First-principles data

When ordered AlP0.75As0.25 (space group I-42m) (+1% isotropic strain within the (001) plane) is calculated with DFT (PBEsol), the unit-cell parameter a is 5.578 Å, the lattice parameter c is 10.93 Å, the ρ_calc is 2.695 g/cm3, the average distance from each atom to its closest neighbor is 2.387 Å, the minimum first-shell distance around P is 2.375 Å and the maximum first-shell P–neighbour separation r_max is 2.385 Å.

When ordered W0.25Mo0.75S2 (space group Imm2) (-1.5% isotropic strain within the (010) plane) is calculated with PBE+D3(BJ), the unit-cell parameter a is 3.103 Å, the lattice parameter b is 24.29 Å, the lattice parameter c is 5.374 Å, the ρ_calc is 5.971 g/cm3, the average distance from each atom to its closest neighbor is 2.391 Å and the minimum first-shell distance around Mo is 2.389 Å.

We ran DFT (PBEsol) on Co2Ni3Si10 (space group R-3m) (+1.5% uniaxial deformation along [0001]) and found that its unit-cell parameter a is 3.761 Å, its lattice parameter c is 47.00 Å, its ρ_calc is 4.975 g/cm3, its average distance from each atom to its closest neighbor is 2.297 Å, its minimum first-shell distance around Ni is 2.306 Å and its maximum first-shell Ni–neighbour separation r_max is 2.396 Å.

When TiV2NbO8 (space group Cmm2) is calculated with DFT (PBEsol), the unit-cell parameter a is 6.503 Å, the lattice parameter b is 6.554 Å, the lattice parameter c is 5.851 Å, the ρ_calc is 4.936 g/cm3, the average distance from each atom to its closest neighbor is 1.909 Å and the minimum first-shell distance around V is 1.852 Å.